Calculated properties

The band of the Ge-Si stretch of SiH2 bonded to C and Ge (one mode per cell) at the reacting site after the step SiH3CH3(g) → SiH2CH3* + H* (at the two atoms of one dimer (bare Ge and bare Ge)) on otherwise H-covered Si(001)-2×1 (2.4 nm² cell) was studied in DFT (PBEsol) (remark: not checked against measurements; the product may have lower forms; rough, from few k-points), where its in-plane IR intensity per cell (x + y) equals 0.7 km/mol.
Within r2SCAN+rVV10, the band of the Ru-Mo stretch of Mo bonded to five F and three Ru (mixed with the skeletal bend at Mo bonded to five F and three Ru; motion of the slab's own bonds; one mode per cell) at the reacting site after the step MoF6 → MoF5* + F* on bare Ru(0001) (1.0 nm² cell) (remark: not checked against measurements; the product may have lower forms) is found to have an out-of-plane IR intensity per cell of 6.7 km/mol.
Within DFT (PBEsol), the band of the Si-O stretch of OH bonded to Si (mixed with the motion of the slab's own bonds; the higher in wavenumber of 2 such; one mode per cell) at the reacting site after the step O-H* + SiMe2(NMe2)2 → O-SiMe(NMe2)2* + CH4 on α-cristobalite SiO$_{2}$(101) slab bearing 4.9 single silanols (≡Si-OH) per square nanometer of surface (1.6 nm² surface cell) (remark: not checked against measurements; the product may have lower forms; rough, from few k-points) is found to have an in-plane IR intensity per cell (x + y) of 34 km/mol.
Within DFT (PBEsol), the band of the symmetric C-H stretch of CH3 bonded to N (mixed with the C-H stretch of CH3 bonded to N; 2 modes per cell) at the reacting site after the step N-H* + HfCp(NMe2)3 → N-Hf(C5H5)(NMe2)2* + HNMe2 on β-Si3N4(0001) with 6.0 NH2 and 6.0 NH per nm² (1.5 nm² cell) (remark: not checked against measurements; the product may have lower forms) is found to have an out-of-plane IR intensity per cell of 82 km/mol.
Within r2SCAN+rVV10, the band of the O-H stretch of hydrogen-bonded OH bonded to two Al (the lower in wavenumber of 2 such; one mode per cell) at the reacting site after the step O-H* + MoCl5 → O-MoCl4* + HCl on hydroxylated α-Al2O3(0001), with 15.3 bridging OH per nm² (1.4 nm² cell) (remark: not checked against measurements; the product may have lower forms) is found to have an out-of-plane IR intensity per cell of 1.2 km/mol.
Within DFT (PBEsol), the band of the Si-C stretch of CH3 bonded to Si (mixed with the rock of CH3 bonded to Si; 2 modes per cell) at the reacting site after the step O-H* + SiMe3(NMe2) → O-SiMe3* + HNMe2 on 4H-SiC(0001), with one OH on each top Si atom (1.0 nm² cell) (remark: not checked against measurements; an idealized termination; the product may have lower forms; rough, from few k-points) is found to have an in-plane IR intensity per cell (x + y) of 1.8 km/mol.
The band of the O-H stretch of OH bonded to Hf (one mode per cell) at the reacting site before the step O-H* + SiMe2(NMe2)2 → O-SiMe2(NMe2)* + HNMe2 on hydroxylated m-HfO$_{2}$($\bar{1}$11) (2.3 terminal OH and 2.3 μ-OH per nm²) (1.3 nm² surface cell) was studied in DFT (PBEsol) (remark: not checked against measurements), where its out-of-plane IR intensity per cell equals 10 km/mol.